Computed values

formula & space group & method & net spin moment [Bohr magnetons per atom] \\
\hline
BaCl2 & P-62m, #189 & r2SCAN meta-GGA & 0.00 \\